{"formula": "hexagonal NdPdZn", "sg": "P-62m", "xc": "DFT (r2SCAN)", "interband part of Im ε(ω) at a photon energy of 3 eV": 10, "interband part of Im ε(ω) at a photon energy of 5 eV": 5.9}
{"formula": "monoclinic Rb2PbHgO4", "sg": "C2", "xc": "DFT (r2SCAN)", "V/N [Å³ per atom]": 19.7}
{"formula": "Ca3Si4", "sg": "P63/m", "xc": "DFT (r2SCAN)", "elastic modulus c11 [GPa]": 125, "elastic modulus c12 [GPa]": 35.6, "elastic modulus c13 [GPa]": 24.8, "elastic modulus c33 [GPa]": 127, "elastic modulus c44 [GPa]": 39.8}
{"formula": "tetragonal Cs2CaMgP2", "sg": "P-4m2", "xc": "r²SCAN + spin-orbit coupling", "spin splitting of the valence band [meV]": 2, "spin-splitting energy ΔE (CB) [meV]": 0.00}
{"formula": "monoclinic Cr2Rh8Pt", "sg": "C2/m", "xc": "DFT (r2SCAN)", "Cr 3d contribution to N(EF) in states per eV per Cr atom": 0.86, "Rh 4d contribution to N(EF) in states per eV per Rh atom": 1.04, "Pt 5d contribution to N(EF) in states per eV per Pt atom": 0.74}
{"formula": "Na3TiCl7", "sg": "Cm", "xc": "r²SCAN + spin-orbit coupling", "spin splitting of the valence band [meV]": 0.00, "spin-splitting energy ΔE (CB) [meV]": 0.00}
{"formula": "TlInGa2Br8", "sg": "I-4m2", "xc": "hybrid DFT (HSE06)", "theoretical energy band gap [eV]": 3.38}
{"formula": "tetragonal V2Cr3", "sg": "I4/mmm", "xc": "DFT (r2SCAN)", "formation energy per atom [eV atom⁻¹]": 0.03}
{"formula": "tetragonal MoFeRh14", "sg": "P4/mmm", "xc": "DFT (r2SCAN)", "Mo 4d contribution to N(EF) in states per eV per Mo atom": 0.66, "Fe 3d contribution to N(EF) in states per eV per Fe atom": 0.57, "Rh 4d contribution to N(EF) in states per eV per Rh atom": 1.08}
{"formula": "cubic Sr2ZnRhO6", "sg": "Fm-3m", "xc": "r²SCAN shifted to the HSE06 gap", "α_direct at λ = 589 nm [per μm]": 38, "ideal PCE at 0.5 μm absorber thickness (direct transitions only) [%]": 26.1}
{"formula": "orthorhombic Sc6Cu5Ag", "sg": "Cmmm", "xc": "DFT (r2SCAN)", "worst-axis ρ0λ [×10⁻¹⁶ Ω m²]": 11.1}
{"formula": "hexagonal CaIr2Zn3", "sg": "P6/mmm", "xc": "DFT (r2SCAN)", "ε′(633 nm)": -8.0, "ε″(633 nm)": 14}
{"formula": "monoclinic Sc7Zr3", "sg": "C2/m", "xc": "DFT (r2SCAN)", "Sc 3d contribution to N(EF) in states per eV per Sc atom": 0.84, "Zr 4d contribution to N(EF) in states per eV per Zr atom": 1.12}
{"formula": "hexagonal ZrCuZn", "sg": "P-62m", "xc": "DFT (r2SCAN)", "reflectance at 450 nm [%]": 54, "reflectance at 550 nm [%]": 60, "reflectance at 633 nm [%]": 60, "reflectance at 650 nm [%]": 59}
{"formula": "tetragonal Sc4Co4Ge7", "sg": "I4/mmm", "xc": "DFT (r2SCAN)", "maximum local spin magnetic moment μ_spin within a sphere [Bohr magnetons]": 0.77, "total energy of the lowest non-AM ordering minus that of the lowest AM ordering [meV per magnetic atom]": -8.5}
{"formula": "monoclinic C12H6F6N2O", "sg": "C2/c", "xc": "hybrid DFT (HSE06)", "theoretical minimum direct band gap [eV]": 4.62, "theoretical electronic band gap Eg with SOC included [eV]": 4.58}
{"formula": "RbKSeS", "sg": "P3m1", "xc": "r²SCAN+rVV10", "formation energy per atom [eV atom⁻¹]": -1.10}
{"formula": "rhombohedral AgGa", "sg": "R-3m", "xc": "DFT (r2SCAN)", "electron occupation of the 4d subshell per silver atom": 9.8, "EF-referenced center of mass of the occupied Ag 4d partial DOS [eV]": -5.04, "electron occupation of the 4s subshell per gallium atom": 1.2, "EF-referenced center of mass of the occupied Ga 4s partial DOS [eV]": -5.68, "electron occupation of the 4p subshell per gallium atom": 2.0, "EF-referenced center of mass of the occupied Ga 4p partial DOS [eV]": -4.30}
{"formula": "Sc2O2BrCl", "sg": "Pmm2", "xc": "hybrid DFT (HSE06)", "theoretical minimum direct band gap [eV]": 4.99, "theoretical electronic band gap Eg with SOC included [eV]": 4.86}
{"formula": "rock-salt LaO", "xc": "DFT (r2SCAN)", "La 5d contribution to N(EF) in states per eV per La atom": 0.73, "La 4f contribution to N(EF) in states per eV per La atom": 0.23, "O 2p contribution to N(EF) in states per eV per O atom": 0.058}
{"formula": "monoclinic Tl3Ba2NpS6", "sg": "C2/m", "xc": "r²SCAN+rVV10", "E_hull [meV atom⁻¹]": 54, "cohesive energy [eV atom⁻¹]": 4.34, "volumetric mass density [g cm⁻³]": 6.15, "SOC-corrected formation energy [eV atom⁻¹]": -1.407}
{"formula": "monoclinic Sr6As3P", "sg": "P2_1/c", "xc": "r²SCAN + spin-orbit coupling", "spin splitting of the valence band [meV]": 0.00, "valence-band spin-splitting strength αv [eV Å]": 0.00, "spin-splitting energy ΔE (CB) [meV]": 0.00, "linear spin-splitting coefficient of the conduction band [eV Å]": 0.00}
{"formula": "rhombohedral Zr2Co3Ge2", "sg": "R3m", "xc": "DFT (r2SCAN)", "average QTAIM charge of Zr [e]": 1.51, "average QTAIM charge of Co [e]": -0.61, "average QTAIM charge of Ge [e]": -0.60}
{"formula": "orthorhombic Y3GeS2", "sg": "Immm", "xc": "DFT (r2SCAN)", "average QTAIM charge of Y [e]": 1.77, "average QTAIM charge of Ge [e]": -2.12, "average QTAIM charge of S [e]": -1.60}